* Fe3Co2Ni7 [Pmmm, #47]: DFT (PBE) longest center-to-vertex distance in the Fe coordination polyhedron 2.527 Å
* MoFe2B4 [Immm, #71]: DFT (PBE) longest center-to-vertex distance in the Fe coordination polyhedron 2.186 Å
* MnP-type iron arsenide: DFT (PBEsol) longest center-to-vertex distance in the Fe coordination polyhedron 2.458 Å
* Sr3Fe2O5 [Immm, #71]: DFT (PBEsol) longest center-to-vertex distance in the Fe coordination polyhedron 1.911 Å
* Fe2PtPdNi4 [Amm2, #38], -1.5% uniaxial strain along [001]: DFT (PBEsol) longest center-to-vertex distance in the Fe coordination polyhedron 2.657 Å, mean strain normal to the load axis 0.578 %
* Mo2Fe [Fmmm], +1% uniaxial strain along [001]: DFT (PBE) longest center-to-vertex distance in the Fe coordination polyhedron 3.137 Å, mean strain normal to the load axis -0.275 %
* FeCoPdNi [Pmmm, #47], -1% uniaxial strain along [100]: DFT (PBEsol) longest center-to-vertex distance in the Fe coordination polyhedron 2.582 Å, mean strain normal to the load axis 0.400 %
* Fe3Ni3Si2 [Pmmm, #47], -1% biaxial strain in the (100) plane: DFT (PBE) longest center-to-vertex distance in the Fe coordination polyhedron 2.538 Å, perpendicular strain ε_⊥ along the (100) normal 1.396 %
* FeNiB [Ima2, #46], +1.2% uniaxial strain along [010]: DFT (PBEsol) longest center-to-vertex distance in the Fe coordination polyhedron 2.692 Å, mean strain normal to the load axis -0.361 %
* Fe3Co2Ni [Cmmm, #65], +1.5% uniaxial strain along [100]: DFT (PBEsol) longest center-to-vertex distance in the Fe coordination polyhedron 2.977 Å, mean strain normal to the load axis -0.561 %
* Fe5Pt3Ni4 [Pm, #6], -1.2% biaxial strain in the (001) plane: DFT (PBEsol) longest center-to-vertex distance in the Fe coordination polyhedron 2.692 Å, perpendicular strain ε_⊥ along the (001) normal 1.011 %
* Fe5Co3 [Cmmm, #65], -0.75% biaxial strain in the (001) plane: DFT (PBE) longest center-to-vertex distance in the Fe coordination polyhedron 2.475 Å, perpendicular strain ε_⊥ along the (001) normal 0.521 %
* zeta-FeZn13, +1.5% biaxial strain in the (001) plane: DFT (r2SCAN) longest center-to-vertex distance in the Fe coordination polyhedron 2.580 Å
* Fe4Co3Ni [Cmmm, #65], -1.5% biaxial strain in the (001) plane, other dimensions held: DFT (PBEsol) (remark: doubtful) longest center-to-vertex distance in the Fe coordination polyhedron 2.920 Å
* berthierite (FeSb2S4) [Pnma, #62]: DFT (r2SCAN) longest center-to-vertex distance in the Fe coordination polyhedron 2.387 Å